Calculations on Sc₂SiTe₄ [C2/m] with r2SCAN+rVV10 yield a lattice thermal conductivity in its best direction at 300 K by the Boltzmann equation in r2SCAN of 1.47 W/(m K).
Calculations on CaFe2O4-type strontium indate with r2SCAN+rVV10 yield a density of 6.87 g/cm³, an energy above competing phases of -79 meV/atom and a cohesive energy of 4.95 eV/atom.
With r2SCAN+rVV10, we obtain for PbCaTe₂ [I4₁/amd] a shear modulus of 25 GPa and a Young's modulus of 64 GPa.
Calculations on TiCu₂O₃ [Cmc2₁] with HSE06 yield a calculated band gap of 2.93 eV.
Calculations on Pb₄As₃ [R3̄m] with r2SCAN+rVV10 yield a bulk modulus of 44 GPa.
With r2SCAN+rVV10, we obtain for the (311) surface plane of SnMnCo₂ [Fm3̄m] a surface energy of 2.05 J/m2.
Calculations on the (101̄0) surface plane of Zr₃Mg₂O₈ [P6₃mc] with r2SCAN yield an ionization energy of 6.32 eV.
Calculations on the (201) surface plane of cubic nickel diphosphide (non-spin-polarized) with r2SCAN yield a surface energy of 1.50 J/m2.
Calculations on AlGaAsP [Cc] (temperature: 300) with r2SCAN yield a lattice thermal conductivity along c at 300 K by the Boltzmann equation in r2SCAN of 34.04 W/(m K).
Calculations on IrCo₂ [Cmcm] with r2SCAN yield a formation energy of 0.05 eV/atom.
With r2SCAN, we obtain for the (201) surface plane of ZnLa₄Te₃ [Cmmm] a work function of 2.95 eV.
Calculations on RuMg₅ [C2/m] with r2SCAN, with independent particles yield a film's extinction coefficient k at 193 nm of 1.69, a film's refractive index n at 193 nm of 0.57 and a thickness for an optical density of 3 at 193 nm of 70 nm.